Calculated properties

## hydroxylated monoclinic HfO2 (-111) facet with 2.3 terminal OH and 2.3 μ-OH groups per nm², surface Hf atom (bonded to 6 O, and to Cl of the adsorbate; 1.8 Å below the adsorbate-free surface's top heavy atom) beside intact adsorbed AlMe2Cl, surface coverage 0.76 nm⁻²
r2SCAN ΔSCF on r2SCAN+rVV10 geometries results
remark: its lab check passed, but had no case like this; less sure for a transition metal in a compound
ΔBE(Hf 4f7/2) vs. the substrate peak: 0.12 eV
Hf 4f7/2 CLS in the initial-state approximation, relative to the substrate peak: 0.10 eV
Hf 4f7/2 final-state shift vs. the substrate line: 0.02 eV